| Compound | Symmetry | System | Theory | Remark | Result |
|---|---|---|---|---|---|
| Ca3Au2C16 | #191 | - | DFT-r2SCAN | with most of the surface rearranged | average surface energy of the equilibrium crystal shape 0.76 J/m2; surface area fraction of the dominant form on the equilibrium crystal shape 62 %; degree of flatness of the equilibrium particle shape 4.26; elongation of the Wulff shape 1; formation energy of a 5 nm nanoparticle -0.036 eV per atom |
| Hg2ZnBeTe4 | #121 | face: (0 0 1) | r2SCAN+rVV10 | - | average surface energy of the equilibrium crystal shape 0.34 J/m2; surface area fraction of the dominant form on the equilibrium crystal shape 65 %; degree of flatness of the equilibrium particle shape 1.09; elongation of the Wulff shape 1; sphericity of the Wulff shape 0.91; formation energy of a 5 nm nanoparticle -0.220 eV per atom |
| BiTa3Te5 | #8 | - | r2SCAN+D4 | - | average surface energy of the equilibrium crystal shape 0.35 J/m2; surface area fraction of the dominant form on the equilibrium crystal shape 51 %; degree of flatness of the equilibrium particle shape 2.66; elongation of the Wulff shape 1.09; sphericity of the Wulff shape 0.77; formation energy of a 5 nm nanoparticle -0.206 eV per atom |
| CsScIr5Ge2 | #123 | - | DFT-r2SCAN | - | average surface energy of the equilibrium crystal shape 0.70 J/m2; surface area fraction of the dominant form on the equilibrium crystal shape 65 %; degree of flatness of the equilibrium particle shape 3.9; elongation of the Wulff shape 1; sphericity of the Wulff shape 0.69; formation energy of a 5 nm nanoparticle -0.273 eV per atom |
| tantala (Ta2O5) | #139 | - | r2SCAN+rVV10 | - | average surface energy of the equilibrium crystal shape 0.51 J/m2; surface area fraction of the dominant form on the equilibrium crystal shape 68 %; degree of flatness of the equilibrium particle shape 1; elongation of the Wulff shape 1.79; sphericity of the Wulff shape 0.85; formation energy of a 5 nm nanoparticle -2.890 eV per atom |
| hafnia (HfO2) | #12 | - | DFT-r2SCAN | - | average surface energy of the equilibrium crystal shape 1.00 J/m2; surface area fraction of the dominant form on the equilibrium crystal shape 35 %; degree of flatness of the equilibrium particle shape 1.16; elongation of the Wulff shape 1.24; sphericity of the Wulff shape 0.86; formation energy of a 5 nm nanoparticle -3.593 eV per atom |
| NaGdRu3Si3 | #129 | - | DFT-r2SCAN | - | average surface energy of the equilibrium crystal shape 0.58 J/m2; surface area fraction of the dominant form on the equilibrium crystal shape 80 %; degree of flatness of the equilibrium particle shape 7.65; elongation of the Wulff shape 1; sphericity of the Wulff shape 0.50; formation energy of a 5 nm nanoparticle -0.584 eV per atom |
| NaTbMgZr2B5 | #164 | - | r2SCAN+rVV10 | - | average surface energy of the equilibrium crystal shape 0.87 J/m2; surface area fraction of the dominant form on the equilibrium crystal shape 69 %; degree of flatness of the equilibrium particle shape 4.45; elongation of the Wulff shape 1; formation energy of a 5 nm nanoparticle -0.577 eV per atom |